Calculated properties

Crystal  Space group  Method  ΔE<sub>f</sub> [eV/atom]
Cu8Ti15SnO40  P1  DFT-HSE06  -2.45
rhombohedral BaSr<sub>3</sub>Ti<sub>4</sub>O<sub>12</sub>  R3m, rhombohedral  r²SCAN+rVV10  -3.52